crystal  system  functional  remark  result
TiCp2 adsorbed on Si-terminated C54-TiSi2(111)  -  RPBE//rev-vdW-DF2  the same calculation in rev-vdW-DF2 missed its lab check  ΔE_f (vs. Ti(s), CH4(g), H2(g)) 11.56 eV
adsorbed CH3NC(CH3)O on Ru(0001)  -  RPBE//rev-vdW-DF2  the same calculation in rev-vdW-DF2 missed its lab check  ΔE_f [CH4(g)/NH3(g)/H2O(g)/H2(g) reference] 3.53 eV
one added water molecule (whole or as two hydroxyls) in amorphous In-Ga-Zn oxide (In:Ga:Zn = 3:1:2)  at a site beside a void where it rests at charge 0 as two hydroxyls, with O bonded to Ga at 1.86 Å, Zn at 2.02 Å, and O bonded to In at 2.11 Å, In at 2.33 Å, Fermi level at the conduction band minimum, against water vapour  HSE06 (relaxed in HSE06)  a learned potential made the glass; not checked against measurements, and a related check on crystals missed; without dispersion; one site in one model  ΔE_f (charge 0) -1.31 eV
H* on Ir(111) with 5.8 pre-adsorbed CH3C* per nm²  lateral cell area: 1.03 nm²  r²SCAN+rVV10//rev-vdW-DF2  the same calculation in rev-vdW-DF2 missed its lab check on clean surfaces  formation energy w.r.t. H2 gas -0.56 eV; shift in adsorption energy vs. the clean surface (positive if weaker) 0.06 eV
an interstitial O2 molecule in amorphous In-Ga-Zn oxide (In:Ga:Zn = 1:2:1)  at a site beside a void where it rests at charge 0 as a triplet O2 molecule, with O bonded to no metal, and O bonded to no metal, Fermi level at the conduction band minimum, against O2 gas  r2SCAN meta-GGA  a learned potential made the glass; not checked against measurements, and a related check on crystals missed; without dispersion; one site in one model  ΔE_f (charge 0) 0.39 eV; ΔE_f (charge -1) -0.15 eV
N_O in amorphous In-Ga-Zn-O (In:Ga:Zn = 1:1:2)  Fermi level at the conduction band edge, reference states ½N2 and ½O2, oxygen site with original nearest neighbors Zn (1.97 Å) and In (2.12, 2.17, 2.30 Å)  DD-PBE0  a learned potential made the glass; not checked against measurements, and a related check on crystals missed; a single hole may be bound too weakly; one site in one model  ΔE_f (charge 0) 4.82 eV
CH2CHC adsorbed on Si-terminated NiSi2(111)  -  optB88-vdW//rev-vdW-DF2  the same calculation in rev-vdW-DF2 missed its lab check  formation energy w.r.t. CH4(g) + H2(g) 3.60 eV
atomic Ni adsorbed on Al/Ni-terminated NiAl(110) precovered with 7.5 AlCl per nm²  lateral cell area: 0.94 nm²  r²SCAN+rVV10//rev-vdW-DF2  the same calculation in rev-vdW-DF2 missed its lab check on clean surfaces  formation energy, Ni(s) reference -0.66 eV; shift in adsorption energy vs. the clean surface (positive if weaker) -1.86 eV
SiCl2CH2CHCH2 on the silicon-terminated PtSi(011) surface, Miller index referred to axes b < a < c  -  optB88-vdW//rev-vdW-DF2  the same calculation in rev-vdW-DF2 missed its lab check  ΔE_f [CH4(g)/SiH4(g)/HCl(g)/H2(g) reference] -0.88 eV
SiClF2 on the Ni/Si-terminated (111) surface of NiSi  -  r²SCAN+rVV10//rev-vdW-DF2  the same calculation in rev-vdW-DF2 missed its lab check  ΔE_f [HF(g)/SiH4(g)/HCl(g)/H2(g) reference] -4.59 eV
Co(cyclo[CCHCHCHCH]) adsorbed on Co/Si-terminated CoSi(100) precovered with 15.4 Si per nm²  lateral cell area: 1.17 nm²  RPBE//rev-vdW-DF2  the same calculation in rev-vdW-DF2 missed its lab check on clean surfaces; the surface itself rearranges  ΔE_f (vs. Co(s), CH4(g), H2(g)) 5.74 eV; shift in adsorption energy vs. the clean surface (positive if weaker) -0.85 eV
Cl_O in low-density a-InGaZnO4 (5.24 g/cm³)  E_F at CBM, vs. ½Cl2 and ½O2, original O-site coordination: 1 Ga (1.82 Å) + 2 In (2.15, 2.19 Å)  DD-PBE0  a learned potential made the glass; not checked against measurements; one site in one model  ΔE_f (charge +1) 1.91 eV